DFT results

Within r2SCAN meta-GGA, hexagonal Gd2 Ge3 Zn6 [P$\bar{6}$2m] is found to have a R(450 nm) of 60 %, a R(550 nm) of 60 %, a R(633 nm) of 57 % and a R(650 nm) of 57 %.

orthorhombic Mg1 Sn1 Sr1 [Pnma] was studied in r2SCAN meta-GGA, where its R(450 nm) equals 55 %, its R(550 nm) equals 56 %, its R(633 nm) equals 53 % and its R(650 nm) equals 53 %.

ScCuZn11 [C2/m] was studied in r2SCAN meta-GGA, where its R(450 nm) equals 63 %, its R(550 nm) equals 59 %, its R(633 nm) equals 60 % and its R(650 nm) equals 60 %.

Within r2SCAN meta-GGA, rhombohedral Ga3 Mg1 Pd4 [R3] is found to have a R(450 nm) of 54 %, a R(550 nm) of 54 %, a R(633 nm) of 55 % and a R(650 nm) of 53 %.

Within r2SCAN meta-GGA, tetragonal Ga1 Rh5 Y2 Zn2 [P4/mbm] is found to have a R(450 nm) of 45 %, a R(550 nm) of 54 %, a R(633 nm) of 58 % and a R(650 nm) of 58 %.

monoclinic Mn2 N1 [C2/m] was studied in r2SCAN meta-GGA, where its R(450 nm) equals 43 %, its R(550 nm) equals 47 %, its R(633 nm) equals 49 % and its R(650 nm) equals 49 %.

Within r2SCAN meta-GGA, orthorhombic Al1 Co1 Fe1 Ga1 [Pmmm] is found to have a R(450 nm) of 42 %, a R(550 nm) of 45 %, a R(633 nm) of 50 % and a R(650 nm) of 51 %.

monoclinic Nb1 Ni1 P1 Ta1 [P2$_{1}$/m] was studied in r2SCAN meta-GGA, where its R(450 nm) equals 50 %, its R(550 nm) equals 50 %, its R(633 nm) equals 53 % and its R(650 nm) equals 54 %.

Sr2Ag5Ga2 [P4/mmm] was studied in r2SCAN meta-GGA, where its R(450 nm) equals 61 %, its R(550 nm) equals 63 %, its R(633 nm) equals 60 % and its R(650 nm) equals 59 %.

Within r²SCAN+U, cubic double perovskite Sr$_{2}$CrReO$_{6}$ is found to have a R(450 nm) of 29 %, a R(550 nm) of 18 %, a R(633 nm) of 15 % and a R(650 nm) of 14 %.

tetragonal Ga1 Ge4 Ir3 La2 [P$\bar{4}$m2] was studied in r2SCAN meta-GGA, where its R(450 nm) equals 43 %, its R(550 nm) equals 44 %, its R(633 nm) equals 53 % and its R(650 nm) equals 54 %.

Within r2SCAN meta-GGA, tetragonal As3 Ca2 Pd2 Pt2 [I$\bar{4}$m2] is found to have a R(450 nm) of 44 %, a R(550 nm) of 45 %, a R(633 nm) of 49 % and a R(650 nm) of 49 %.